amorphous Zr66Pd21N13 was studied in r2SCAN (remark: a learned potential made the glass), where its harmonic lattice specific heat C_V at 100 K equals 0.187 J g⁻¹ K⁻¹, its harmonic lattice specific heat C_V at 150 K equals 0.229 J g⁻¹ K⁻¹, its harmonic lattice specific heat C_V at 200 K equals 0.251 J g⁻¹ K⁻¹, its harmonic lattice specific heat C_V at 250 K equals 0.264 J g⁻¹ K⁻¹, its harmonic lattice specific heat C_V at 300 K equals 0.273 J g⁻¹ K⁻¹ and its harmonic lattice specific heat C_V at 400 K equals 0.282 J g⁻¹ K⁻¹. Within r²SCAN+rVV10, amorphous Al0.54Si0.46O1.73 (remark: a learned potential made the glass) is found to have a harmonic lattice specific heat C_V at 100 K of 0.252 J g⁻¹ K⁻¹, a harmonic lattice specific heat C_V at 150 K of 0.414 J g⁻¹ K⁻¹, a harmonic lattice specific heat C_V at 200 K of 0.552 J g⁻¹ K⁻¹, a harmonic lattice specific heat C_V at 250 K of 0.668 J g⁻¹ K⁻¹, a harmonic lattice specific heat C_V at 300 K of 0.763 J g⁻¹ K⁻¹ and a harmonic lattice specific heat C_V at 400 K of 0.902 J g⁻¹ K⁻¹. amorphous Hf54Zr20Y15Si11 oxynitride with 35% N was studied in r²SCAN+rVV10 (remark: a learned potential made the glass), where its harmonic lattice specific heat C_V at 100 K equals 0.130 J g⁻¹ K⁻¹, its harmonic lattice specific heat C_V at 150 K equals 0.195 J g⁻¹ K⁻¹, its harmonic lattice specific heat C_V at 200 K equals 0.245 J g⁻¹ K⁻¹, its harmonic lattice specific heat C_V at 250 K equals 0.284 J g⁻¹ K⁻¹, its harmonic lattice specific heat C_V at 300 K equals 0.313 J g⁻¹ K⁻¹ and its harmonic lattice specific heat C_V at 400 K equals 0.350 J g⁻¹ K⁻¹. amorphous Sb43Si20Te37 was studied in r²SCAN+rVV10 (remark: a learned potential made the glass), where its harmonic lattice specific heat C_V at 100 K equals 0.173 J g⁻¹ K⁻¹, its harmonic lattice specific heat C_V at 150 K equals 0.198 J g⁻¹ K⁻¹, its harmonic lattice specific heat C_V at 200 K equals 0.212 J g⁻¹ K⁻¹, its harmonic lattice specific heat C_V at 250 K equals 0.220 J g⁻¹ K⁻¹, its harmonic lattice specific heat C_V at 300 K equals 0.224 J g⁻¹ K⁻¹ and its harmonic lattice specific heat C_V at 400 K equals 0.230 J g⁻¹ K⁻¹. Within r2SCAN, amorphous Co80P12W8 (remark: a learned potential made the glass; some cells are partly ordered) is found to have a harmonic lattice specific heat C_V at 100 K of 0.203 J g⁻¹ K⁻¹, a harmonic lattice specific heat C_V at 150 K of 0.275 J g⁻¹ K⁻¹, a harmonic lattice specific heat C_V at 200 K of 0.313 J g⁻¹ K⁻¹, a harmonic lattice specific heat C_V at 250 K of 0.334 J g⁻¹ K⁻¹, a harmonic lattice specific heat C_V at 300 K of 0.347 J g⁻¹ K⁻¹ and a harmonic lattice specific heat C_V at 400 K of 0.361 J g⁻¹ K⁻¹. Within r²SCAN+rVV10, amorphous Ta0.71Y0.29O2.21 (remark: a learned potential made the glass) is found to have a harmonic lattice specific heat C_V at 100 K of 0.140 J g⁻¹ K⁻¹, a harmonic lattice specific heat C_V at 150 K of 0.204 J g⁻¹ K⁻¹, a harmonic lattice specific heat C_V at 200 K of 0.252 J g⁻¹ K⁻¹, a harmonic lattice specific heat C_V at 250 K of 0.289 J g⁻¹ K⁻¹, a harmonic lattice specific heat C_V at 300 K of 0.317 J g⁻¹ K⁻¹ and a harmonic lattice specific heat C_V at 400 K of 0.353 J g⁻¹ K⁻¹. amorphous Bi2O3 was studied in r²SCAN+rVV10 (remark: a learned potential made the glass), where its harmonic lattice specific heat C_V at 500 K equals 0.251 J g⁻¹ K⁻¹ and its harmonic lattice specific heat C_V at 600 K equals 0.255 J g⁻¹ K⁻¹. amorphous Ga22Se78 was studied in r²SCAN+rVV10 (remark: a learned potential made the glass), where its harmonic lattice specific heat C_V at 100 K equals 0.226 J g⁻¹ K⁻¹, its harmonic lattice specific heat C_V at 150 K equals 0.270 J g⁻¹ K⁻¹, its harmonic lattice specific heat C_V at 200 K equals 0.291 J g⁻¹ K⁻¹, its harmonic lattice specific heat C_V at 250 K equals 0.302 J g⁻¹ K⁻¹, its harmonic lattice specific heat C_V at 300 K equals 0.308 J g⁻¹ K⁻¹ and its harmonic lattice specific heat C_V at 400 K equals 0.315 J g⁻¹ K⁻¹. Within r²SCAN+rVV10, amorphous As17Te83 (remark: a learned potential made the glass) is found to have a harmonic lattice specific heat C_V at 500 K of 0.208 J g⁻¹ K⁻¹ and a harmonic lattice specific heat C_V at 600 K of 0.209 J g⁻¹ K⁻¹. Within r²SCAN+rVV10, amorphous Ge23In15Te62 (remark: a learned potential made the glass) is found to have a harmonic lattice specific heat C_V at 100 K of 0.178 J g⁻¹ K⁻¹, a harmonic lattice specific heat C_V at 150 K of 0.199 J g⁻¹ K⁻¹, a harmonic lattice specific heat C_V at 200 K of 0.208 J g⁻¹ K⁻¹, a harmonic lattice specific heat C_V at 250 K of 0.212 J g⁻¹ K⁻¹, a harmonic lattice specific heat C_V at 300 K of 0.215 J g⁻¹ K⁻¹ and a harmonic lattice specific heat C_V at 400 K of 0.217 J g⁻¹ K⁻¹. Within r²SCAN+rVV10, amorphous Ti0.61Hf0.39O2 (remark: a learned potential made the glass) is found to have a harmonic lattice specific heat C_V at 100 K of 0.159 J g⁻¹ K⁻¹, a harmonic lattice specific heat C_V at 150 K of 0.250 J g⁻¹ K⁻¹, a harmonic lattice specific heat C_V at 200 K of 0.324 J g⁻¹ K⁻¹, a harmonic lattice specific heat C_V at 250 K of 0.380 J g⁻¹ K⁻¹, a harmonic lattice specific heat C_V at 300 K of 0.421 J g⁻¹ K⁻¹ and a harmonic lattice specific heat C_V at 400 K of 0.474 J g⁻¹ K⁻¹. Within r²SCAN+rVV10, amorphous Al0.51Mg0.29Y0.2OxNy (N/(N+O) = 0.11) (remark: a learned potential made the glass) is found to have a harmonic lattice specific heat C_V at 500 K of 0.835 J g⁻¹ K⁻¹ and a harmonic lattice specific heat C_V at 600 K of 0.872 J g⁻¹ K⁻¹. Within r2SCAN, amorphous Fe65Ga6P21Zr8 (remark: a learned potential made the glass) is found to have a harmonic lattice specific heat C_V at 100 K of 0.240 J g⁻¹ K⁻¹, a harmonic lattice specific heat C_V at 150 K of 0.326 J g⁻¹ K⁻¹, a harmonic lattice specific heat C_V at 200 K of 0.373 J g⁻¹ K⁻¹, a harmonic lattice specific heat C_V at 250 K of 0.399 J g⁻¹ K⁻¹, a harmonic lattice specific heat C_V at 300 K of 0.415 J g⁻¹ K⁻¹ and a harmonic lattice specific heat C_V at 400 K of 0.433 J g⁻¹ K⁻¹. amorphous Ge29S64Te7 was studied in r²SCAN+rVV10 (remark: a learned potential made the glass), where its harmonic lattice specific heat C_V at 100 K equals 0.257 J g⁻¹ K⁻¹, its harmonic lattice specific heat C_V at 150 K equals 0.336 J g⁻¹ K⁻¹, its harmonic lattice specific heat C_V at 200 K equals 0.386 J g⁻¹ K⁻¹, its harmonic lattice specific heat C_V at 250 K equals 0.418 J g⁻¹ K⁻¹, its harmonic lattice specific heat C_V at 300 K equals 0.438 J g⁻¹ K⁻¹ and its harmonic lattice specific heat C_V at 400 K equals 0.460 J g⁻¹ K⁻¹. amorphous Si oxynitride with 23% N was studied in r²SCAN+rVV10 (remark: a learned potential made the glass; the cells have voids), where its harmonic lattice specific heat C_V at 100 K equals 0.226 J g⁻¹ K⁻¹, its harmonic lattice specific heat C_V at 150 K equals 0.378 J g⁻¹ K⁻¹, its harmonic lattice specific heat C_V at 200 K equals 0.510 J g⁻¹ K⁻¹, its harmonic lattice specific heat C_V at 250 K equals 0.623 J g⁻¹ K⁻¹, its harmonic lattice specific heat C_V at 300 K equals 0.719 J g⁻¹ K⁻¹ and its harmonic lattice specific heat C_V at 400 K equals 0.866 J g⁻¹ K⁻¹. Within r²SCAN+rVV10, amorphous Ge17Sb51Se26Te6 (remark: a learned potential made the glass) is found to have a harmonic lattice specific heat C_V at 500 K of 0.240 J g⁻¹ K⁻¹ and a harmonic lattice specific heat C_V at 600 K of 0.241 J g⁻¹ K⁻¹. amorphous Si0.5Na0.35Li0.15O1.25 was studied in r²SCAN+rVV10 (remark: a learned potential made the glass), where its harmonic lattice specific heat C_V at 500 K equals 1.08 J g⁻¹ K⁻¹ and its harmonic lattice specific heat C_V at 600 K equals 1.14 J g⁻¹ K⁻¹. Within r²SCAN+rVV10, amorphous Hf0.5Y0.33Zr0.17OxNy (N/(N+O) = 0.22) (remark: a learned potential made the glass) is found to have a harmonic lattice specific heat C_V at 100 K of 0.137 J g⁻¹ K⁻¹, a harmonic lattice specific heat C_V at 150 K of 0.204 J g⁻¹ K⁻¹, a harmonic lattice specific heat C_V at 200 K of 0.256 J g⁻¹ K⁻¹, a harmonic lattice specific heat C_V at 250 K of 0.293 J g⁻¹ K⁻¹, a harmonic lattice specific heat C_V at 300 K of 0.320 J g⁻¹ K⁻¹ and a harmonic lattice specific heat C_V at 400 K of 0.354 J g⁻¹ K⁻¹. amorphous Fe37Ni36B12Si10Cr5 was studied in r2SCAN (remark: a learned potential made the glass; some cells are partly ordered), where its harmonic lattice specific heat C_V at 500 K equals 0.489 J g⁻¹ K⁻¹ and its harmonic lattice specific heat C_V at 600 K equals 0.496 J g⁻¹ K⁻¹. amorphous C60Si31H9 at 2.423 g/cm³ was studied in r²SCAN+rVV10 (remark: a learned potential made the glass), where its harmonic lattice specific heat C_V at 500 K equals 1.11 J g⁻¹ K⁻¹ and its harmonic lattice specific heat C_V at 600 K equals 1.21 J g⁻¹ K⁻¹. amorphous Si0.61Al0.15Mg0.13B0.11OxNy (N/(N+O) = 0.46) was studied in r²SCAN+rVV10 (remark: a learned potential made the glass), where its harmonic lattice specific heat C_V at 100 K equals 0.220 J g⁻¹ K⁻¹, its harmonic lattice specific heat C_V at 150 K equals 0.382 J g⁻¹ K⁻¹, its harmonic lattice specific heat C_V at 200 K equals 0.525 J g⁻¹ K⁻¹, its harmonic lattice specific heat C_V at 250 K equals 0.648 J g⁻¹ K⁻¹, its harmonic lattice specific heat C_V at 300 K equals 0.751 J g⁻¹ K⁻¹ and its harmonic lattice specific heat C_V at 400 K equals 0.904 J g⁻¹ K⁻¹. amorphous Hf0.5La0.34Al0.16OxNy (N/(N+O) = 0.21) was studied in r²SCAN+rVV10 (remark: a learned potential made the glass), where its harmonic lattice specific heat C_V at 100 K equals 0.136 J g⁻¹ K⁻¹, its harmonic lattice specific heat C_V at 150 K equals 0.196 J g⁻¹ K⁻¹, its harmonic lattice specific heat C_V at 200 K equals 0.242 J g⁻¹ K⁻¹, its harmonic lattice specific heat C_V at 250 K equals 0.276 J g⁻¹ K⁻¹, its harmonic lattice specific heat C_V at 300 K equals 0.300 J g⁻¹ K⁻¹ and its harmonic lattice specific heat C_V at 400 K equals 0.332 J g⁻¹ K⁻¹. Within r²SCAN+rVV10, amorphous In0.67Mg0.19W0.14O1.615 (remark: a learned potential made the glass) is found to have a harmonic lattice specific heat C_V at 500 K of 0.441 J g⁻¹ K⁻¹ and a harmonic lattice specific heat C_V at 600 K of 0.454 J g⁻¹ K⁻¹. amorphous Ge22Se39Te39 was studied in r²SCAN+rVV10 (remark: a learned potential made the glass), where its harmonic lattice specific heat C_V at 100 K equals 0.191 J g⁻¹ K⁻¹, its harmonic lattice specific heat C_V at 150 K equals 0.221 J g⁻¹ K⁻¹, its harmonic lattice specific heat C_V at 200 K equals 0.235 J g⁻¹ K⁻¹, its harmonic lattice specific heat C_V at 250 K equals 0.243 J g⁻¹ K⁻¹, its harmonic lattice specific heat C_V at 300 K equals 0.247 J g⁻¹ K⁻¹ and its harmonic lattice specific heat C_V at 400 K equals 0.252 J g⁻¹ K⁻¹. amorphous Ge17Sb35Se48 was studied in r²SCAN+rVV10 (remark: a learned potential made the glass), where its harmonic lattice specific heat C_V at 500 K equals 0.265 J g⁻¹ K⁻¹ and its harmonic lattice specific heat C_V at 600 K equals 0.266 J g⁻¹ K⁻¹. amorphous Si0.53Mg0.3Al0.17O1.615 was studied in r²SCAN+rVV10 (remark: a learned potential made the glass), where its harmonic lattice specific heat C_V at 500 K equals 1.01 J g⁻¹ K⁻¹ and its harmonic lattice specific heat C_V at 600 K equals 1.07 J g⁻¹ K⁻¹. amorphous In0.89Si0.11O1.555 was studied in r²SCAN+rVV10 (remark: a learned potential made the glass), where its harmonic lattice specific heat C_V at 100 K equals 0.171 J g⁻¹ K⁻¹, its harmonic lattice specific heat C_V at 150 K equals 0.247 J g⁻¹ K⁻¹, its harmonic lattice specific heat C_V at 200 K equals 0.304 J g⁻¹ K⁻¹, its harmonic lattice specific heat C_V at 250 K equals 0.346 J g⁻¹ K⁻¹, its harmonic lattice specific heat C_V at 300 K equals 0.377 J g⁻¹ K⁻¹ and its harmonic lattice specific heat C_V at 400 K equals 0.416 J g⁻¹ K⁻¹. Within r²SCAN+rVV10, amorphous As40Se27Te33 (remark: a learned potential made the glass) is found to have a harmonic lattice specific heat C_V at 500 K of 0.263 J g⁻¹ K⁻¹ and a harmonic lattice specific heat C_V at 600 K of 0.264 J g⁻¹ K⁻¹. Within r²SCAN+rVV10, amorphous In0.48Sn0.25Ga0.18Al0.09O1.625 (remark: a learned potential made the glass) is found to have a harmonic lattice specific heat C_V at 500 K of 0.466 J g⁻¹ K⁻¹ and a harmonic lattice specific heat C_V at 600 K of 0.481 J g⁻¹ K⁻¹. Within r²SCAN+rVV10, amorphous 76.2SiO₂–18CaO–5.8Y₂O₃ (mol%) (remark: a learned potential made the glass) is found to have a harmonic lattice specific heat C_V at 100 K of 0.260 J g⁻¹ K⁻¹, a harmonic lattice specific heat C_V at 150 K of 0.400 J g⁻¹ K⁻¹, a harmonic lattice specific heat C_V at 200 K of 0.512 J g⁻¹ K⁻¹, a harmonic lattice specific heat C_V at 250 K of 0.602 J g⁻¹ K⁻¹, a harmonic lattice specific heat C_V at 300 K of 0.677 J g⁻¹ K⁻¹ and a harmonic lattice specific heat C_V at 400 K of 0.787 J g⁻¹ K⁻¹. amorphous Ge36P11Se53 was studied in r²SCAN+rVV10 (remark: a learned potential made the glass), where its harmonic lattice specific heat C_V at 500 K equals 0.341 J g⁻¹ K⁻¹ and its harmonic lattice specific heat C_V at 600 K equals 0.343 J g⁻¹ K⁻¹. Within r2SCAN, amorphous B29Fe65P6 (remark: a learned potential made the glass) is found to have a harmonic lattice specific heat C_V at 500 K of 0.558 J g⁻¹ K⁻¹ and a harmonic lattice specific heat C_V at 600 K of 0.571 J g⁻¹ K⁻¹.